crystal & system & method & remark & initial-state term of ΔE$_B$(Ru 3d5/2) relative to Ru attached to 4 O in RuO$_4$ gas [eV] \\
\hline
Si(100)-(2×1), with one NH2 and one H on each dimer, and every NH2 on the same side of the row & Ru atom (in O2Ru; bonded to 2 O, and to 3 Si of the surface) of reacted RuO4 (split into ORu (on Si) and 3 × O (on Si)), coverage 0.85 per nm² & r²SCAN ΔSCF on r²SCAN+rVV10 geometries & not checked against measurements; other products may be lower; less sure for a transition metal in a compound & -8.27 \\